Simulation summary

| crystal | space group | case | experiment | theory | remark | result |
|---|---|---|---|---|---|---|
| MnOCl | P21/m | - | - | r²SCAN+rVV10 | - | shear modulus μ 25 GPa; E 61 GPa |
| Rb2MnF8 | Pnma | - | - | r²SCAN+rVV10 | - | cell volume per atom 14.4 Å³ per atom |
| Cr47MnC48 | P-62m | - | - | DFT-r2SCAN | - | mass per unit volume 6.51 g/cm^3; energy relative to competing phases 91 meV per atom; cohesive energy (E$_{coh}$) 5.46 eV/atom; density of states at the Fermi level 0.29 per eV per atom |
| intermetallic La$_{8}$Ir$_{24}$AuAl$_{15}$ | Cmm2 | - | - | DFT-r2SCAN | - | mass per unit volume 12.41 g/cm^3; energy relative to competing phases 87 meV per atom; cohesive energy (E$_{coh}$) 6.27 eV/atom; density of states at the Fermi level 0.56 per eV per atom |
| strontium hafnium osmium oxide (Sr$_{23}$Hf$_{4}$OsO$_{32}$) | Cmmm | (110) slab | - | DFT-r2SCAN | - | γ$_{surf}$ 0.64 J m⁻² |
| Sr3Al2O6 | I4/mmm | - | Sr3Al2O6 (Pa-3): band gap 6.3 eV | DFT-HSE06 | - | calculated E$_{g}$^dir 3.86 eV; calculated band-gap energy (incl. SOC) 3.68 eV |
| YAgSe2 | P212121 | (101) surface | - | DFT-r2SCAN | perhaps lowered by a distortion | γ$_{surf}$ 0.54 J m⁻² |
| Hf$_{5}$BN$_{4}$ | I4/m | - | - | DFT-r2SCAN | - | elongation of the equilibrium crystal shape 1.03; flatness of the equilibrium crystal shape 1; mean surface energy of the equilibrium morphology 1.764 J m⁻²; 5 nm particle formation energy -1.525 eV/atom; equilibrium morphology sphericity 0.83 |
| SnGe$_{2}$Si | I$\bar{4}$2d | H interstitial defect (H$_\text{i}$) | - | r²SCAN, against HSE06's band edges | - | donor level below the CBM 0.62 eV; min(E$_{T}$ − E$_{V}$, E$_{C}$ − E$_{T}$) for the deepest defect level 0.35 eV; acceptor ionization energy 0.35 eV; formation energy of interstitial H⁺ with the Fermi level at the valence band maximum 1.68 eV |
| ZnC4H2O4·2H2O | P21/c | (100) surface | - | r²SCAN+rVV10 | - | E$_{vac}$ − E$_{VBM}$ 7.37 eV |
| yttrium zirconium oxide (Y$_{2}$Zr$_{2}$O$_{7}$) | Fd$\bar{3}$m | (111) slab | - | DFT-r2SCAN | - | γ$_{surf}$ 0.97 J m⁻² |
| PtGaO4 | Cmmm | - | - | DFT-r2SCAN | the magnetic order is undecided | maximum on-site magnetic moment 0.18 Bohr magnetons; saturation magnetization 0.00 T; unsigned degree of spin polarisation at E$_{F}$ 0.00 %; E(lowest non-FM order) − E(FM) -2 meV per magnetic atom |